Calculated properties

Ru7Rh [P-6m2] was studied in DFT (PBEsol), where its electronic density of states near the Fermi level (within about 0.4 eV) equals 0.856 states/eV per atom.

Within AM05, orthorhombic Fe₆Cr₂MoMn₃ [No. 71] is found to have an electronic density of states near the Fermi level (within about 0.4 eV) of 1.106 states/eV per atom, a spin polarisation in the vicinity of the Fermi level of 39.41 % and a largest single-site spin moment (m_max) of 2.343 μB.

Within AM05, Au substituting for Rh in HfRhNi4 [F-43m] (1 in 4) is found to have an electronic density of states near the Fermi level (within about 0.4 eV) of 1.207 states/eV per atom.

Within DFT (LDA), the Nb_Ge defect in A15 Mo₃Ge (25% Nb doping) is found to have an electronic density of states near the Fermi level (within about 0.4 eV) of 0.595 states/eV per atom.

hexagonal Mg₃Ir₂PtIn₃ [No. 189] was studied in vdW-DF-cx, where its electronic density of states near the Fermi level (within about 0.4 eV) equals 0.426 states/eV per atom.

rhombohedral Nb₂CrFe₃ [No. 166] was studied in optB88-vdW, where its electronic density of states near the Fermi level (within about 0.4 eV) equals 1.338 states/eV per atom.

The Ta_V defect (6-fold site) in trigonal Mo₂V₂STe₇ [No. 156] (on 1 of 6 sublattice sites) was studied in hybrid DFT (HSE06), where its electronic density of states near the Fermi level (within about 0.4 eV) equals 0.265 states/eV per atom, its spin polarisation in the vicinity of the Fermi level equals 12.61 %, its cell spin magnetic moment equals 6.706 μB and its largest single-site spin moment (m_max) equals 1.855 μB.

Within DFT (r2SCAN), Cd substituting for In in antiperovskite Sc3InN [Pm-3m] (1 in 7) is found to have an electronic density of states near the Fermi level (within about 0.4 eV) of 0.435 states/eV per atom.

Within HSE12, hexagonal Nb₄GaC₂P [No. 187] is found to have an electronic density of states near the Fermi level (within about 0.4 eV) of 0.284 states/eV per atom.

Within HSE12s, the v_Sc⁰ defect (6-fold site) in rhombohedral Sc₈ZrN₆ [No. 148] (30-site supercell) is found to have an electronic density of states near the Fermi level (within about 0.4 eV) of 0.289 states/eV per atom.

The Cᵢ⁰ defect in trigonal PdNi₃In₆ [No. 156] (30-site supercell) was studied in DFT (PBEsol), where its electronic density of states near the Fermi level (within about 0.4 eV) equals 0.330 states/eV per atom.

The Y_Ba defect in rhombohedral Ba₆IrPt₂ [No. 148] (on 1 of 24 sublattice sites) was studied in r2SCAN+SOC, where its electronic density of states near the Fermi level (within about 0.4 eV) equals 0.644 states/eV per atom.

Within hybrid DFT (HSE06), In substituting for Ag (site 1 of 2) in AuAg2Sn [I-4m2] (1 in 16) is found to have an electronic density of states near the Fermi level (within about 0.4 eV) of 0.290 states/eV per atom.

monoclinic Sn₂Pb₃Se₅S [No. 12] was studied in optB88-vdW, where its electronic density of states near the Fermi level (within about 0.4 eV) equals 0.303 states/eV per atom.

Within HISS, tetragonal SrMgIrGe₂ [No. 119] is found to have an electronic density of states near the Fermi level (within about 0.4 eV) of 0.435 states/eV per atom.

Within HISS, the Zrᵢ⁰ defect in monoclinic MgZr₃Pt₂PdIn₂ [No. 8] (27-site supercell) is found to have an electronic density of states near the Fermi level (within about 0.4 eV) of 0.298 states/eV per atom.

Ca substituting for Y (site 2 of 3) in Mg4Y5Zn [P4/mmm] (10% Ca) was studied in hybrid DFT (HSE06), where its electronic density of states near the Fermi level (within about 0.4 eV) equals 0.749 states/eV per atom.

Within BEEF-vdW, rhombohedral Sc₄RuRh₂Sn [No. 166] is found to have an electronic density of states near the Fermi level (within about 0.4 eV) of 0.532 states/eV per atom.

Pt substituting for Ir in IrAl3 [P63/mmc] (25% Pt) was studied in optB88-vdW, where its electronic density of states near the Fermi level (within about 0.4 eV) equals 0.209 states/eV per atom.

Within DFT (r2SCAN), the v_Sn⁰ defect (next to 4 Si) in trigonal Sn₂Si₉C [No. 156] (36-site supercell) is found to have an electronic density of states near the Fermi level (within about 0.4 eV) of 0.153 states/eV per atom.

The v_Sr⁰ defect in cubic SrCa₃Pt [No. 221] (40-site supercell) was studied in DFT (PBEsol), where its electronic density of states near the Fermi level (within about 0.4 eV) equals 0.687 states/eV per atom.

Within DFT (PBEsol), the Ta_Fe⁰ defect in tetragonal Ta₄FeCo [No. 97] (24-site supercell) is found to have an electronic density of states near the Fermi level (within about 0.4 eV) of 0.990 states/eV per atom.

Within DFT (PBEsol), trigonal Co₂AgCu₃ [No. 156] is found to have an electronic density of states near the Fermi level (within about 0.4 eV) of 0.560 states/eV per atom, a spin polarisation in the vicinity of the Fermi level of -40.07 % and a largest single-site spin moment (m_max) of 1.684 μB.

Within rVV10, the As_P defect in tetragonal MgPt₅P [No. 123] (on 1 of 4 sublattice sites) is found to have an electronic density of states near the Fermi level (within about 0.4 eV) of 0.423 states/eV per atom.

Within HSE12, the v_Ta⁰ defect in orthorhombic ZrTiTa₂Si₈ [No. 38] (36-site supercell) is found to have an electronic density of states near the Fermi level (within about 0.4 eV) of 0.227 states/eV per atom.

Within r2SCAN-L, SrRhPdP2 [I-4m2] is found to have an electronic density of states near the Fermi level (within about 0.4 eV) of 0.607 states/eV per atom.

Within DFT (LDA), Mo substituting for V in D022 VPd3 [I4/mmm] (20% Mo) is found to have an electronic density of states near the Fermi level (within about 0.4 eV) of 0.943 states/eV per atom, a spin polarisation in the vicinity of the Fermi level of 12.39 %, a cell spin magnetic moment of 1.546 μB and a largest single-site spin moment (m_max) of 0.374 μB.

Within DFT (r2SCAN), a neutral In vacancy in Mg6LaIn2 [P4/mmm] (36-atom cell) is found to have an electronic density of states near the Fermi level (within about 0.4 eV) of 0.420 states/eV per atom.

Au9In3Bi2Sb [R3] was studied in DFT (r2SCAN), where its electronic density of states near the Fermi level (within about 0.4 eV) equals 0.323 states/eV per atom.

Within DFT (PBEsol), Zr substituting for Sc in Sc2IrCu [Fm-3m] (1 in 16) is found to have an electronic density of states near the Fermi level (within about 0.4 eV) of 0.610 states/eV per atom.

Within DFT (PBEsol), PtPd2Ni5 [Pmm2] is found to have an electronic density of states near the Fermi level (within about 0.4 eV) of 1.487 states/eV per atom, a spin polarisation in the vicinity of the Fermi level of -53.03 % and a largest single-site spin moment (m_max) of 0.769 μB.

The Sn_Sb defect in tetragonal Sc₂Ti₂BiSb [No. 107] (on 1 of 5 sublattice sites) was studied in DFT (r2SCAN), where its electronic density of states near the Fermi level (within about 0.4 eV) equals 1.085 states/eV per atom.